Calculated properties

rMS-RPBEl gives monoclinic ZrTa2C3 in C2/c a DOS within ~0.4 eV of EF of 0.281 states/eV per atom.
r²SCAN gives a neutral Hf monovacancy (site 2 of 2) in orthorhombic ordered Hf0.75Zr0.25Ru in Pmmm (simulation box of 32 atoms) a DOS within ~0.4 eV of EF of 0.283 states/eV per atom.
PBEsol predicts that K substituting for Sr (14-fold site) in tetragonal Sr3Mg2 in P4/mbm (1 of 24 replaced) has a DOS within ~0.4 eV of EF of 1.085 states/eV per atom.
r²SCAN gives monoclinic Ca3Pt7Cu2 in C2/m a DOS within ~0.4 eV of EF of 0.515 states/eV per atom.
LDA gives triclinic La2Y3ScTe6 in P-1 a DOS within ~0.4 eV of EF of 0.667 states/eV per atom.
HISS gives orthorhombic ordered Sr3Ga4.5Al6.5Zn in C222 (dopants on mutually distant sites) a DOS within ~0.4 eV of EF of 0.186 states/eV per atom.
PBEsol gives Ti substituting for In in φ-AgIn2 in I4/mcm (1 of 16 replaced) a DOS within ~0.4 eV of EF of 0.483 states/eV per atom, a spin polarization around the Fermi energy of 6.76 %, a net spin magnetic moment per cell of 0.688 μB and a largest local magnetic moment (spin contribution) of 0.611 μB.
optPBE-vdW gives a neutral Nb vacancy (site 6 of 6) in TaNb14Ir in Cmmm (32-atom cell) a DOS within ~0.4 eV of EF of 1.166 states/eV per atom.
optB88-vdW gives Ta4W5 in I4/mmm a DOS within ~0.4 eV of EF of 0.661 states/eV per atom.
HSE06 gives a neutral Ag vacancy (site 3 of 4) in Ag5Al7 in Pm (24-atom cell) a DOS within ~0.4 eV of EF of 0.256 states/eV per atom.
HSE12s predicts that TiMo5Al2 in P-4m2 has a DOS within ~0.4 eV of EF of 0.451 states/eV per atom.
PBEsol gives neutral antisite Sn on the Si sublattice (site 4 of 5) in monoclinic Sn2Si5C in Pm (simulation box of 32 atoms) a DOS within ~0.4 eV of EF of 0.279 states/eV per atom.
SOGGA gives B substituting for C in tetragonal LaRu2Zn2C in P4/mmm (1 of 4 replaced) a DOS within ~0.4 eV of EF of 0.519 states/eV per atom.
r²SCAN gives neutral antisite Ge on the Co sublattice in tetragonal Fe6CoGe in P4/mmm (simulation box of 32 atoms) a DOS within ~0.4 eV of EF of 0.600 states/eV per atom, a spin polarization around the Fermi energy of -43.73 %, a net spin magnetic moment per cell of 68.23 μB and a largest local magnetic moment (spin contribution) of 2.816 μB.
PBEsol gives Ta substituting for Zr (site 2 of 3) in trigonal Zr3W3Al2C4 in P3m1 (1 of 12 replaced) a DOS within ~0.4 eV of EF of 0.412 states/eV per atom.
PBEsol gives orthorhombic Ag3AuGa3 in Amm2 a DOS within ~0.4 eV of EF of 0.352 states/eV per atom.
LDA gives Ca3HfPd4 in P4/mmm (remark: doubtful) a DOS within ~0.4 eV of EF of 0.512 states/eV per atom.
HSE06 gives orthorhombic Mg3Au2In in Pmc2_1 a DOS within ~0.4 eV of EF of 0.253 states/eV per atom.
PBEsol gives a neutral Nb monovacancy (site 4 of 4) in orthorhombic TaNb7N5 in Amm2 (simulation box of 26 atoms) a DOS within ~0.4 eV of EF of 0.469 states/eV per atom.
LDA predicts that Pb substituting for Pd in PdCu3N in Pm-3m (1 in 8) has a DOS within ~0.4 eV of EF of 0.205 states/eV per atom.
r2SCAN-L gives a neutral Ag vacancy (5-fold site) in LaAg2Al2 in P4/nmm (40-atom cell) a DOS within ~0.4 eV of EF of 0.590 states/eV per atom.
r2SCAN+SOC gives trigonal La3AgAl3Ge2 in P31m a DOS within ~0.4 eV of EF of 0.429 states/eV per atom.
r²SCAN gives a neutral Cu monovacancy (next to 6 Cu and 8 Ti) in tetragonal Ti4MoCu3 in P4/mmm (simulation box of 32 atoms) a DOS within ~0.4 eV of EF of 0.876 states/eV per atom, a spin polarization around the Fermi energy of 6.42 % and a largest local magnetic moment (spin contribution) of 0.866 μB.
LDA predicts that tetragonal Ti3MoRu2 in P4/mmm has a DOS within ~0.4 eV of EF of 0.689 states/eV per atom.